DFT results

crystal, method, remark, log10 of the upper-bound first-order rate constant (s⁻¹) in the high-pressure limit at 200 °C, log10 of the upper-bound first-order rate constant (s⁻¹) in the high-pressure limit at 300 °C, log10 of the upper-bound first-order rate constant (s⁻¹) in the high-pressure limit at 400 °C
gas-phase reaction ZnMe(NEt2) → Zn(NEt2) + Me, a collision-limit estimate on ωB97M(2)//PBE0-D3(BJ), not checked against measurements, -17.8, -11.5, -7.1